1. TlZrS2Cl (No. 11): r2SCAN meta-GGA maximum zone-centre vibrational frequency of the computational cell 326.9 cm-1
2. Ba2TiSnS6 (R-3): PET-OMat-S (machine-learned potential) maximum zone-centre vibrational frequency of the computational cell 343.7 cm-1
3. BaLaNaS3 (No. 63): PET-OMat-S (machine-learned potential) maximum zone-centre vibrational frequency of the computational cell 292.2 cm-1
4. tetragonal SrSnO3 (No. 140): DFT (PBEsol) maximum zone-centre vibrational frequency of the computational cell 740.9 cm-1
5. SrBrCl (No. 216): DFT (PBEsol) maximum zone-centre vibrational frequency of the computational cell 164.8 cm-1, SrCl2–SrBr2 mixing energy (Fm-3m endmembers as reference) 16.78 meV per atom
6. SrGa2Po4 (No. 97): r2SCAN meta-GGA maximum zone-centre vibrational frequency of the computational cell 204.0 cm-1
7. Si2Se3S (No. 4): HSE06+D3 maximum zone-centre vibrational frequency of the computational cell 536.2 cm-1, SiS2–SiSe2 mixing energy (P21/c endmembers as reference) 3.209 meV per atom
8. CeNiGe3 (Fmm2): MACE-MPA-0 (machine-learned potential) maximum zone-centre vibrational frequency of the computational cell 269.3 cm-1